{"compound": "isolated Mo adatom at the B-type step (triangular microfacet) on Ti(0001)", "method": "r²SCAN+rVV10", "remark": "this method missed its lab check on barriers; the adatom is metastable, as it's lower once it enters or rearranges the surface; it may sink or react before it hops", "activation energy for adatom hopping along the foot of the step [eV]": 0.369, "downhill hopping barrier across the step, from the upper edge [eV]": 1.188, "push-out barrier for step descent, from the upper edge [eV]": 0.026}
{"compound": "a single Sn adatom at a B step (with a triangular microfacet) of Zn(0001)", "method": "r²SCAN+rVV10", "remark": "this method missed its lab check on barriers", "activation energy for adatom hopping along the foot of the step [eV]": 0.165, "downhill hopping barrier across the step, from the upper edge [eV]": 0.764, "push-out barrier for step descent, from the upper edge [eV]": 0.297}
{"compound": "Ti/Au(100), single adatom at a close-packed step", "method": "GGA-PBEsol", "remark": "the same calculation in r2SCAN+rVV10 missed its lab check on barriers; the adatom is metastable, as it's lower once it enters or rearranges the surface", "activation energy for adatom hopping along the foot of the step [eV]": 0.643}
{"compound": "isolated Rh adatom at the B-type step (triangular microfacet) on Hf(0001)", "method": "r²SCAN+rVV10", "remark": "this method missed its lab check on barriers; the slab's magnetism may be an artefact", "activation energy for adatom hopping along the foot of the step [eV]": 0.151}